{"compound": "amorphous InGaZnO4 of low density (4.75 g/cm³)", "system": "Zn atom (bonded to 4 O; 2.90 Å from the defect) at interstitial H (charge +1; as a hydroxyl; nearest metals Zn at 2.4 Å, In at 2.5 Å, Zn at 2.8 Å, Zn at 2.9 Å and Ga at 3.2 Å)", "method": "HSE06 on r2SCAN geometries", "remark": "such values missed their lab check; a learned potential made the glass; includes a lasting rearrangement of the glass", "⁶⁷Zn C_Q [MHz]": -20.8}
{"compound": "amorphous indium zinc oxide with an atomic In:Zn ratio of 1:3", "system": "Zn atom (bonded to 4 O; 3.93 Å from the defect) (the lower in coupling of 2 such) at an O vacancy holding one H (charge +1; as H on metal; the missing O was bonded to 1 In and 3 Zn; nearest metals Zn at 1.9 Å, Zn at 1.9 Å, Zn at 2.5 Å, In at 2.7 Å and In at 3.3 Å)", "method": "HSE06 on r2SCAN geometries", "remark": "such values missed their lab check; a learned potential made the glass; the structure isn't a minimum in HSE06", "⁶⁷Zn C_Q [MHz]": -26.9}
{"compound": "amorphous multicomponent oxide with In, Ga and Zn cations in a mole ratio of 4:2:3", "system": "Zn atom (neighbours O at 1.91, 1.99, 2.00 and 2.03 Å; nearest metal Zn at 2.76 Å; 2.0 Å from the defect) at an O vacancy (charge +2; the missing O was bonded to 2 In, 1 Ga and 1 Zn; nearest metals Zn at 2.0 Å, In at 2.3 Å, In at 2.4 Å, Ga at 2.5 Å and Ga at 2.7 Å)", "method": "r2SCAN", "remark": "such values missed their lab check; a learned potential made the glass", "⁶⁷Zn C_Q [MHz]": 36.4, "EFG asymmetry parameter η": 0.39}
{"compound": "amorphous In-Ga-Zn oxide (In:Ga:Zn = 1:1:4)", "system": "Zn atom (bonded to 4 O; 2.81 Å from the defect) at an O vacancy holding one H (charge -1; as H on metal; the missing O was bonded to 4 Zn; nearest metals Zn at 1.9 Å, Zn at 2.1 Å, Zn at 2.1 Å, Zn at 2.8 Å and Zn at 3.0 Å)", "method": "r2SCAN", "remark": "such values missed their lab check; a learned potential made the glass; it may ionize in a larger cell; metals trap two of the electrons, and in HSE06 such forms are almost never as stable as charge +1", "⁶⁷Zn C_Q [MHz]": 20.3, "EFG asymmetry parameter η": 0.17}
{"compound": "amorphous multicomponent oxide with In, Ga and Zn cations in a mole ratio of 2:1:3", "system": "Zn atom (bonded to 4 O; to 6 O without the defect; 2.44 Å from the defect) at interstitial H (charge +1; as a hydroxyl; nearest metals Zn at 2.4 Å, Zn at 2.4 Å, In at 2.7 Å, In at 2.8 Å and In at 2.8 Å)", "method": "LAK on r2SCAN geometries", "remark": "such values missed their lab check; a learned potential made the glass", "⁶⁷Zn C_Q [MHz]": 23.0}
{"compound": "amorphous multicomponent oxide with In, Ga and Zn cations in a mole ratio of 5:1:6", "system": "Zn atom (neighbours O at 1.95, 1.99, 2.01 and 2.06 Å; H at 1.86 Å; nearest metal Zn at 2.85 Å; 1.86 Å from the defect) at interstitial H (charge -1; as H on metal; nearest metals Zn at 1.9 Å, In at 2.0 Å, In at 2.2 Å, Zn at 3.2 Å and Ga at 3.3 Å)", "method": "LAK on r2SCAN geometries", "remark": "such values missed their lab check; a learned potential made the glass; usually not the lowest form at this charge", "⁶⁷Zn C_Q [MHz]": -14.2, "EFG asymmetry parameter η": 0.52}
{"compound": "amorphous multicomponent oxide with In, Ga and Zn cations in a mole ratio of 3:1:2", "system": "Zn atom (neighbours O at 1.94, 1.97 and 2.00 Å; H at 1.63 Å; nearest metal Zn at 2.83 Å; 1.63 Å from the defect) at interstitial H (charge -1; as H on metal; nearest metals Zn at 1.6 Å, In at 2.1 Å, Zn at 2.6 Å, Zn at 2.7 Å and Zn at 3.1 Å)", "method": "HSE06 on r2SCAN geometries", "remark": "such values missed their lab check; a learned potential made the glass; usually not the lowest form at this charge", "⁶⁷Zn C_Q [MHz]": -13.4, "EFG asymmetry parameter η": 0.48}
{"compound": "amorphous multicomponent oxide with In, Ga and Zn cations in a mole ratio of 1:3:6", "system": "Zn atom (bonded to 4 O; 3.01 Å from the defect) at interstitial H (charge -1; as H on metal; nearest metals Zn at 1.6 Å, Zn at 1.7 Å, Ga at 2.3 Å, Zn at 2.9 Å and Zn at 3.0 Å)", "method": "LAK on r2SCAN geometries", "remark": "such values missed their lab check; a learned potential made the glass; usually not the lowest form at this charge", "⁶⁷Zn C_Q [MHz]": 19.7}
{"compound": "amorphous In-Ga-Zn oxide (In:Ga:Zn = 2:1:1)", "system": "Zn atom (bonded to 5 O; 3.70 Å from the defect) at an O vacancy (charge 0; the missing O was bonded to 2 Ga and 1 Zn; nearest metals Zn at 1.5 Å, Ga at 1.6 Å, Ga at 2.3 Å, Ga at 2.5 Å and Ga at 3.4 Å)", "method": "HSE06 on r2SCAN geometries", "remark": "such values missed their lab check; a learned potential made the glass", "⁶⁷Zn C_Q [MHz]": -21.0}
{"compound": "amorphous multicomponent oxide with In, Ga and Zn cations in a mole ratio of 1:3:2", "system": "Zn atom (bonded to 4 O; 2.77 Å from the defect) at interstitial H (charge +1; as a hydroxyl; nearest metals Ga at 2.4 Å, Zn at 2.5 Å, Zn at 2.8 Å, Zn at 2.9 Å and Zn at 2.9 Å)", "method": "HSE06 on r2SCAN geometries", "remark": "such values missed their lab check; a learned potential made the glass", "⁶⁷Zn C_Q [MHz]": 25.4}